DFT results

* non-polar orthorhombic (Pbcn) HfO2 with S on 3.12% of the anion sites, stress-free, Hf32O62S2 cell: DFT-LDA (remark: not checked against measurements) energy referenced to the polar Pca21 structure 88.7 meV per formula unit
* Y+V co-substituted HfO2 with the tetragonal P42/nmc structure (cation-site fractions: 6.25% Y, 6.25% V), stress-free, Hf28Y2V2O64 SQS supercell, one configuration: r2SCAN+rVV10 (remark: this method missed its lab check; the tetragonal cell is distorted, and is tetragonal only on average) energy referenced to the polar Pca21 structure -10.8 meV per formula unit